Calculations on Cd4GeS6 (space group Cc) with HSEsol yield a total magnetic moment per atom of 0.0 μB per atom.
Calculations on erbium selenite (Er2(SeO3)3) (space group P-1, No. 2) with r2SCAN yield a compression modulus of 46 GPa.
Calculations on chalcopyrite lithium aluminum telluride with HSE06+D3 yield a computed bandgap of 2.9 eV.
Calculations on In3AsP2 (space group Cc, No. 9) with r²SCAN+rVV10 yield a dominant facet family's share of the equilibrium crystal shape (ECS) area of 31 %.